ωB97M-V//r2SCAN+rVV10 predicts that the reaction PH3(g) → PH2* + H* (dissociative adsorption; PH2 goes to the Si atom and H to the C atom) at two bonded surface atoms (bare Si and bare C) on otherwise H-covered 4H-SiC(112̄0) (1.07 nm² cell) (remark: not checked against measurements) has a reactant adsorption energy (negative if bound) of -0.87 eV and a reaction energy from separated reactants to product of -3.11 eV.